monoclinic Ca$_{2}$Co$_{3}$Ga$_{9}$ (C2/c) by r²SCAN → first-neighbor distance r(Co–Ga) 2.47 Å, first-neighbor distance r(Ca–Ga) 2.96 Å
RbIn2SnBr5 (Cmc21) by r2SCAN+rVV10 → first-neighbor distance r(Sn–Br) 2.87 Å, first-neighbor distance r(In–Br) 3.10 Å, first-neighbor distance r(Rb–Br) 3.29 Å
monoclinic Tl$_{2}$HgSnBr$_{4}$ (C2/m) by r2SCAN+rVV10 → first-neighbor distance r(Sn–Br) 2.94 Å, first-neighbor distance r(Tl–Br) 3.19 Å, first-neighbor distance r(Tl–Hg) 3.35 Å
tetragonal BaSrCa$_{2}$Au (P4/mmm) by r²SCAN → first-neighbor distance r(Ca–Au) 2.98 Å, first-neighbor distance r(Ba–Au) 3.15 Å, first-neighbor distance r(Ba–Sr) 4.21 Å
tetragonal ScZr$_{2}$Zn$_{3}$ (P4/mmm) by r²SCAN → first-neighbor distance r(Sc–Zn) 2.86 Å, first-neighbor distance r(Zr–Zn) 2.88 Å
tetragonal ZnGaAl$_{5}$ (P4/mmm) by r²SCAN → first-neighbor distance r(Zn–Al) 2.62 Å, first-neighbor distance r(Ga–Al) 2.80 Å
tetragonal Rb$_{3}$Pd$_{2}$Br$_{7}$ (I4/mmm) by r2SCAN+rVV10 → first-neighbor distance r(Pd–Br) 2.60 Å, first-neighbor distance r(Rb–Br) 3.39 Å
hexagonal LaScGa$_{4}$ (P6/mmm) by r²SCAN → NN Ga–Ga separation 2.52 Å, first-neighbor distance r(Sc–Ga) 2.98 Å, first-neighbor distance r(La–Ga) 3.28 Å